{"compound": "Zn5CdB2P2O14", "space_group": "#1", "method": "r²SCAN", "volume [Å³/atom]": 11}
{"compound": "Ti3GeN2", "space_group": "#194", "method": "r²SCAN", "volume [Å³/atom]": 12}
{"compound": "HfZr3SiC2", "space_group": "#63", "method": "MACE-MPA-0 (machine-learned potential)", "volume [Å³/atom]": 16}
{"compound": "Ni2FeGaN", "space_group": "P4/mmm", "method": "HSE", "volume [Å³/atom]": 11}
{"compound": "Pt3Cu4", "space_group": "#160", "method": "PET-OMat-S (machine-learned potential)", "volume [Å³/atom]": 14}
{"compound": "CdPb4S5", "space_group": "#139", "method": "HSE", "volume [Å³/atom]": 26}
{"compound": "TiSOCl6", "space_group": "#2", "system": "P = 1 GPa", "method": "rev-vdW-DF2", "volume [Å³/atom]": 23}
{"compound": "Ti2Fe2Rh2AlGa", "space_group": "#115", "method": "WC", "volume [Å³/atom]": 13}
{"compound": "LaYFe2CSi2", "space_group": "#8", "system": "+2.4% [010] uniaxial strain", "method": "HSE", "volume [Å³/atom]": 16}
{"compound": "Ta4N5", "space_group": "#87", "method": "GGA-PBEsol", "volume [Å³/atom]": 11}
{"compound": "Ca2Pb4Se3S3", "space_group": "P2/m", "method": "HSE", "volume [Å³/atom]": 27}
{"compound": "SnCl2F", "space_group": "#139", "system": "P = 4 GPa", "method": "GGA-PBEsol", "volume [Å³/atom]": 27}